Computed values

crystal, symmetry, method, result
Se1 Sn1 Te1, P63mc, r2SCAN+rVV10, volumetric mass density 6.121 g cm⁻³; average nearest-neighbor distance 2.815 Å; lattice parameter a 3.970 Å; unit cell dimension c 12.93 Å; mean bond length between the Sn site and its 6 nearest neighbours 2.838 Å
Cu1 Ir2 Ta1, Fm-3m, r²SCAN, volumetric mass density 18.00 g cm⁻³; average nearest-neighbor distance 2.661 Å; lattice parameter a 6.145 Å; mean bond length between the Ta site and its 8 nearest neighbours 2.661 Å
As6 Ba3 N8 O6, P-3, HSE06, volumetric mass density 5.162 g cm⁻³; average nearest-neighbor distance 1.861 Å; lattice parameter a 7.778 Å; unit cell dimension c 6.567 Å; average distance d_avg from As to the 4 nearest atoms 1.756 Å
Cu2 Ga2 S1 Se3, C2, HSE06, volumetric mass density 5.215 g cm⁻³; average nearest-neighbor distance 2.351 Å; lattice parameter a 12.26 Å; unit-cell parameter b 5.590 Å; unit cell dimension c 5.566 Å; angle β between the conventional lattice vectors a and c 116.6 deg